Calculated properties

DFT-PBEsol predicts that an ultrathin sheet of SiGeC2 (remark: doubtful: it includes the strain energy of another functional's geometry) has a ΔE_mix vs. isostructural 2D SiC and 2D GeC of 4.923 meV/atom.